DFT results

crystal; symmetry; system; functional; remark; result; experiment
trigonal LiSmAu2P2; #164; -; GGA-PBEsol; -; "calculated density 9.553 g/cm^3; mean nearest-neighbour distance 2.590 Å; lattice parameter along the a axis 4.180 Å; length of lattice vector c 7.046 Å; mean bond length between the Au site and its 7 nearest neighbours 2.683 Å"; -
tetragonal Rh6FeCuGa8; #139; -; GGA-PBEsol; -; "calculated density 10.16 g/cm^3; mean nearest-neighbour distance 2.560 Å; lattice parameter along the a axis 4.188 Å; length of lattice vector c 24.12 Å; mean bond length between the Fe site and its 8 nearest neighbours 2.540 Å"; -
monoclinic Ti2TaS6; #12; -; r2SCAN+rVV10; -; "calculated density 4.469 g/cm^3; mean nearest-neighbour distance 2.423 Å; lattice parameter along the a axis 13.05 Å; b 3.393 Å; length of lattice vector c 8.273 Å; angle β between the conventional lattice vectors a and c 107.9 °"; -
hexagonal Mo2Sn2C; #194; -; r²SCAN; -; "calculated density 8.574 g/cm^3; mean nearest-neighbour distance 2.425 Å; lattice parameter along the a axis 3.291 Å; length of lattice vector c 18.23 Å; mean bond length between the Sn site and its 10 nearest neighbours 3.106 Å"; -
Rb3K2LiP2; R-3m; -; HSE; -; "calculated density 2.583 g/cm^3; mean nearest-neighbour distance 3.057 Å; lattice parameter along the a axis 5.745 Å; length of lattice vector c 27.23 Å; average first-shell bond length around the P site 2.379 Å"; -
La2S2HF; P-6m2; -; HSE; -; "calculated density 5.336 g/cm^3; mean nearest-neighbour distance 2.593 Å; lattice parameter along the a axis 4.114 Å; length of lattice vector c 7.685 Å; mean bond length between the S site and its 12 nearest neighbours 3.055 Å"; -
NCl; F-43m; -; rev-vdW-DF2; -; "calculated density 2.389 g/cm^3; mean nearest-neighbour distance 2.235 Å; lattice parameter along the a axis 5.161 Å; minimum N–neighbor distance d_min 2.235 Å"; -
tetragonal Ir3Ni; #123; -; GGA-PBEsol; -; "calculated density 20.02 g/cm^3; mean nearest-neighbour distance 2.606 Å; lattice parameter along the a axis 2.692 Å; length of lattice vector c 7.274 Å; mean bond length between the Ir site and its 12 nearest neighbours 2.665 Å"; -
tetragonal Hf3NbCu4; #123; -; GGA-PBEsol; -; "calculated density 11.55 g/cm^3; mean nearest-neighbour distance 2.730 Å; lattice parameter along the a axis 3.183 Å; length of lattice vector c 12.52 Å; mean bond length between the Nb site and its 8 nearest neighbours 2.689 Å"; -
Sb4S2TeSeCl4; Cm; -; HSE06+D3; -; "calculated density 4.134 g/cm^3; mean nearest-neighbour distance 2.586 Å; lattice parameter along the a axis 25.86 Å; b 3.882 Å; length of lattice vector c 7.536 Å; angle β between the conventional lattice vectors a and c 107.2 °"; -
triclinic AgBiS; #1; at 8 GPa; GGA-PBEsol; -; "calculated density 9.657 g/cm^3; mean nearest-neighbour distance 2.597 Å; shortest Ag–neighbor distance in the first coordination shell 2.490 Å; longest Ag bond length in the first coordination shell 2.743 Å; relative volume change -19.75 %"; -
Fe2Pd7; Fmmm; spins alternating (010) planes; GGA-PBEsol; -; "calculated density 11.28 g/cm^3; mean nearest-neighbour distance 2.643 Å"; -
WCo4; I4/m; -; GGA-PBEsol; -; "calculated density 12.50 g/cm^3; mean nearest-neighbour distance 2.451 Å; lattice parameter along the a axis 5.634 Å; length of lattice vector c 3.512 Å; mean bond length between the Co site and its 12 nearest neighbours 2.504 Å"; -
monoclinic Mg2Pd2Ga3; #12; -; r²SCAN; -; "calculated density 6.586 g/cm^3; mean nearest-neighbour distance 2.575 Å; lattice parameter along the a axis 9.292 Å; b 4.096 Å; length of lattice vector c 6.676 Å; angle β between the conventional lattice vectors a and c 110.9 °"; -
ScMnPd4; F-43m; -; r²SCAN; -; "calculated density 8.681 g/cm^3; mean nearest-neighbour distance 2.755 Å; lattice parameter along the a axis 7.381 Å; mean bond length between the Pd site and its 6 nearest neighbours 2.610 Å"; -
GeSn3S5Te3; P3m1; -; r2SCAN+D3(BJ); -; "calculated density 5.277 g/cm^3; mean nearest-neighbour distance 2.650 Å; lattice parameter along the a axis 3.742 Å; length of lattice vector c 25.22 Å; mean bond length between the Ge site and its 3 nearest neighbours 2.530 Å"; -
rhombohedral ordered Hg0.6Cd0.4Se; #166; -; r²SCAN; -; "calculated density 8.609 g/cm^3; mean nearest-neighbour distance 2.855 Å; lattice parameter along the a axis 4.051 Å; length of lattice vector c 49.72 Å; mean bond length between the Se site and its 6 nearest neighbours 2.867 Å"; -
tetragonal NbSi3C2Ge2; #115; -; r²SCAN; -; "calculated density 4.915 g/cm^3; mean nearest-neighbour distance 2.112 Å; lattice parameter along the a axis 3.060 Å; length of lattice vector c 12.50 Å; mean bond length between the Nb site and its 4 nearest neighbours 2.677 Å"; -
A15 niobium; -; -; r²SCAN; -; "calculated density 8.352 g/cm^3; mean nearest-neighbour distance 2.721 Å; lattice parameter along the a axis 5.287 Å; average first-shell bond length around the Nb site 3.046 Å"; Nb (Im-3m): density = 8.56 g/cm³ (288 to 293 K)
orthorhombic KCaHf2O6; #65; -; r²SCAN; -; "calculated density 6.499 g/cm^3; mean nearest-neighbour distance 2.180 Å; lattice parameter along the a axis 8.135 Å; b 8.159 Å; length of lattice vector c 4.097 Å; mean bond length between the Hf site and its 6 nearest neighbours 2.058 Å"; -
monoclinic Ca2Ta3O8; #12; -; r²SCAN; -; "calculated density 7.196 g/cm^3; mean nearest-neighbour distance 2.061 Å; lattice parameter along the a axis 11.75 Å; b 6.122 Å; length of lattice vector c 5.190 Å; angle β between the conventional lattice vectors a and c 111.8 °"; -
monoclinic SnGeO3; #11; -; HSE06+D3; -; "calculated density 5.321 g/cm^3; mean nearest-neighbour distance 1.816 Å; lattice parameter along the a axis 6.744 Å; b 3.099 Å; length of lattice vector c 7.166 Å; angle β between the conventional lattice vectors a and c 94.04 °"; -
monoclinic TaTiVZrS8; #10; -; r2SCAN+D3(BJ); -; "calculated density 4.341 g/cm^3; mean nearest-neighbour distance 2.442 Å; lattice parameter along the a axis 6.020 Å; b 3.461 Å; length of lattice vector c 11.52 Å; angle β between the conventional lattice vectors a and c 90.03 °"; -
orthorhombic WAs; #62; -; r²SCAN; -; "calculated density 13.13 g/cm^3; mean nearest-neighbour distance 2.555 Å; lattice parameter along the a axis 6.108 Å; b 3.403 Å; length of lattice vector c 6.296 Å; mean bond length between the W site and its 6 nearest neighbours 2.610 Å"; -
tetragonal CoAu7; #139; -; GGA-PBEsol; not the ground state; "calculated density 18.32 g/cm^3; mean nearest-neighbour distance 2.800 Å; lattice parameter along the a axis 4.046 Å; length of lattice vector c 15.92 Å; mean bond length between the Au site and its 12 nearest neighbours 2.852 Å"; -
tetragonal In2BAl2P5; #119; -; r²SCAN; -; "calculated density 3.639 g/cm^3; mean nearest-neighbour distance 2.326 Å; lattice parameter along the a axis 3.815 Å; length of lattice vector c 28.17 Å; mean bond length between the B site and its 4 nearest neighbours 2.168 Å"; -
MgLa2Co2; Cmmm; spins alternating (001) planes; GGA-PBEsol; -; "calculated density 6.083 g/cm^3; mean nearest-neighbour distance 2.669 Å"; -
Nb3Pd4Si4; Immm; -; r²SCAN; -; "calculated density 8.083 g/cm^3; mean nearest-neighbour distance 2.451 Å; lattice parameter along the a axis 3.870 Å; b 6.763 Å; length of lattice vector c 12.82 Å; average first-shell bond length around the Nb site 2.871 Å"; -
YRu; R-3m; -; r²SCAN; -; "calculated density 7.755 g/cm^3; mean nearest-neighbour distance 2.831 Å; lattice parameter along the a axis 3.387 Å; length of lattice vector c 12.28 Å; minimum Ru–neighbor distance d_min 2.831 Å"; -
trigonal ordered Mg0.5Hg0.5S; #156; -; HSE; -; "calculated density 4.934 g/cm^3; mean nearest-neighbour distance 2.486 Å; lattice parameter along the a axis 4.111 Å; length of lattice vector c 6.647 Å; mean bond length between the Hg site and its 4 nearest neighbours 2.549 Å"; -
orthorhombic LuNiIn2; #63; -; GGA-PBEsol; -; "calculated density 9.891 g/cm^3; mean nearest-neighbour distance 2.682 Å; lattice parameter along the a axis 4.203 Å; b 10.16 Å; length of lattice vector c 7.289 Å; mean bond length between the Lu site and its 13 nearest neighbours 3.182 Å"; -
cubic Be3HgS4; #215; -; GGA-PBEsol; -; "calculated density 4.425 g/cm^3; mean nearest-neighbour distance 2.184 Å; lattice parameter along the a axis 5.112 Å; mean bond length between the Hg site and its 4 nearest neighbours 2.446 Å"; -